DFT results

Q: What does r2SCAN meta-GGA give for Ti2Si3C5 (space group P3m1, trigonal) (pressurized to 8 GPa)?
A: The hole effective mass (harmonic mean over directions) is 1.388 mₑ.

Task: estimate the PBE+D3(BJ) result for ordered AgCl0.25I0.75 (space group P3m1, trigonal) (+2% strain applied along the [11-20] axis).
Answer: hole effective mass (harmonic mean over directions) 0.652 mₑ, strain energy 0.483 meV atom⁻¹ and uniaxial stress (tension positive) 0.288 GPa

Q: What does DFT (PBE) give for Mg2HgZnTe4 (space group R3m, rhombohedral)?
A: The hole effective mass (harmonic mean over directions) is 0.177 mₑ.

Task: estimate the DFT (PBE) result for Ba3Hf2SnO9 (space group Pmmm, orthorhombic) (keeping the Ba3Ti2SnO9 lattice) (remark: doubtful).
Answer: hole effective mass (harmonic mean over directions) 1.112 mₑ

Q: What does DFT-LDA give for ScLuTa2O8 (space group Imm2, orthorhombic)?
A: The hole effective mass (harmonic mean over directions) is 2.525 mₑ.

Task: estimate the DFT (PBE) result for cubic perovskite PbSnO3 (space group Pm-3m) (remark: doubtful).
Answer: hole effective mass (harmonic mean over directions) 1.496 mₑ

Task: estimate the AM05 result for Sn2HfZrO6 (space group P4/mmm) (remark: doubtful).
Answer: hole effective mass (harmonic mean over directions) 0.385 mₑ

Task: estimate the DFT-LDA result for Pb2TiHfO6 (space group Pmm2, orthorhombic) (-3% (001) biaxial strain) (remark: doubtful).
Answer: hole effective mass (harmonic mean over directions) 0.442 mₑ